Compound & Space group & Case & Method & Energy of formation [eV per atom] & measured \\
\hline
orthorhombic As₂Pd & Pnnm & - & r²SCAN & -0.3 & - \\
rhombohedral Ru₆Sb₃Ti₅ & R3m & - & r²SCAN & -0.7 & - \\
LiZnBO3 & C2/c & - & HSE06 & -2.2 & - \\
monoclinic As₆Mg₇Sr₂ & P2/m & - & r²SCAN+rVV10 & -1.0 & - \\
rhombohedral La₂SbTe & R3̄m & - & GGA-PBEsol & -1.5 & - \\
orthorhombic MoO₃·H₂O & Cmcm & - & r²SCAN+rVV10 & -1.6 & H2MoO4 (white, P-1): formation enthalpy -250 kcal/mol, or -1.549 eV/atom (298 K) \\
hexagonal KSbSn & P6₃mc & - & r²SCAN+rVV10 & -0.4 & - \\
monoclinic KO₂Sb & C2/c & - & r²SCAN & -1.7 & - \\
K2HfNiAs2 & P-4m2 & - & r²SCAN+rVV10 & -0.7 & - \\
KPb2Se2Br & I4/mmm & - & optB86b-vdW & -0.9 & - \\
tetragonal Cl₃CsHg & I4/mcm & - & r²SCAN+rVV10 & -1.5 & - \\
cubic TeTi₃ & Pm3̄m & - & r²SCAN & -0.3 & - \\
monoclinic B₄N₄P₄Se₃ & C2/m & - & r²SCAN & -0.8 & - \\
hexagonal B₄BeTi & P6/mmm & - & r²SCAN & -0.4 & - \\
Ba2Sr2Ti3GeO12 & R-3m & - & r²SCAN & -3.2 & - \\
orthorhombic Cs₂O₅Po₂ & Amm2 & - & HSE06 & -1.1 & - \\
W2Re2Al11 & P-1 & - & r²SCAN & -0.2 & - \\
β-AgI & - & - & r²SCAN+rVV10 & -0.2 & formation enthalpy -62 kJ/mol, or -0.321 eV/atom (hexagonal, 298 K) \\
hexagonal BO₃Rh & P6₃/m & - & r²SCAN & -1.6 & - \\
DyTi2O5 & Pbam & no spin & r²SCAN & -3.5 & - \\
hexagonal CMo₂ & P6₃/mmc & - & r²SCAN & 0.3 & CMo2 (hexagonal, P63/mmc): formation enthalpy -11 kcal/mol \\
cubic AuBe₂Cu & Fm3̄m & - & r²SCAN & -0.1 & - \\
LiZr2RhIn2 & P4/mmm & - & r²SCAN & -0.5 & - \\
cubic FeRu₂Ti & Fm3̄m & - & r²SCAN & -0.4 & - \\
tetragonal AgBr₄Cs₂ & I4/mmm & - & vdW-DF3-opt2 & -1.2 & - \\
ZnBr3Cl & C2/c & - & r²SCAN+rVV10 & -0.7 & - \\
cubic AlCuI₄ & P4̄3m & - & r²SCAN+rVV10 & -0.4 & - \\
monoclinic NaS₂Sb & Pm & - & optB86b-vdW & -0.7 & - \\
orthorhombic Ba₄InSn₃ & Pmm2 & - & r²SCAN & -0.8 & - \\
trigonal Bi₂LaLi₃ & P3̄m1 & - & r²SCAN & -0.9 & - \\
La3Ge3Br2 & C2/m & - & r²SCAN+rVV10 & -1.4 & - \\
monoclinic Bi₂Na₄Te & C2/m & - & r²SCAN+rVV10 & -0.7 & - \\